We ran EAM (force field) on the orthorhombic Al1 Co2 Cu2(110) surface [Imm2] (4.1 Å film) and found that its specific surface energy is 1.57 J m⁻².
We ran PBE+D4 on the EuGe2-type CaSi2(11-20) surface (3.9 Å film) (remark: doubtful: it includes the strain energy of another functional's geometry) and found that its specific surface energy is 0.98 J m⁻².